Simulation summary

With PBEsol, we obtain for the Sn_Al defect in G-phase MnAl12 (substituted fraction x = 1/24) a density of states within about 0.4 eV of the Fermi level of 0.316 states/eV per atom.

With HSE06, we obtain for HfZr12Zn3 (P4/mmm) a density of states within about 0.4 eV of the Fermi level of 0.792 states/eV per atom.

With r²SCAN, we obtain for RbKSe5 (010) (Cm) (21.0 Å slab) an ionization energy of 4.53 eV.

With LDA, we obtain for the S_Si defect in hexagonal CrSi2 (substituted fraction x = 1/18) (remark: doubtful: it includes the strain energy of another functional's geometry) a substitution energy of 2.09 eV.

With HISS+SOC, we obtain for K2PbSnAs2 (11-20) (P3m1) (6.3 Å slab) an ionization energy of 3.66 eV.

With r²SCAN, we obtain for the (110) surface of Ba8Pt3Pd2 (C2/m) (22.9 Å film) a mean distance to the nearest neighbour of 3.093 Å, a distance between the film's outermost nuclei of 21.36 Å and a shortest distance between two atoms of 2.988 Å.

Calculations on the neutral V_Co defect in Be4CoAl (F-43m) (48-atom cell, μi = μi(pure element)) with r2SCAN+rVV10 yield a defect formation energy of 4.12 eV.

With rev-vdW-DF2, we obtain for NbTeS (P2/m) a density of states within about 0.4 eV of the Fermi level of 0.560 states/eV per atom and an energy of mixing from NbTe2 and NbS2 in the P-3m1 structure of -8.864 meV/atom.

Calculations on Zn5SSe2Te2 (010) (Cm) (8.2 Å slab) with HISS yield a computed band gap of 3.20 eV.

With r²SCAN, we obtain for the neutral V_Cr defect in MnCr2WO8 (Cmmm) (24-site supercell) (remark: not the ground state) a mean outward shift of the defect site's first shell of neighbours of 0.148 Å and a largest shift of a host atom of 0.266 Å.

With r²SCAN, we obtain for the Ga_Sn defect in SnGe5SeTe5 (Pm) (substituted fraction x = 1/4) a lattice constant a of 7.835 Å, a lattice constant b of 4.179 Å, a lattice constant c of 10.27 Å, a mean distance from the doped site to its 6 nearest neighbours of 3.050 Å and a change in volume per atom of -1.283 %.

Calculations on TiTaMo4 (Cmmm) with r²SCAN yield a lattice constant a of 4.469 Å, a lattice constant b of 9.612 Å, a lattice constant c of 4.467 Å, a density of 10.60 g/cm³, a mean distance to the nearest neighbour of 2.715 Å and a shortest distance between two atoms of 2.681 Å.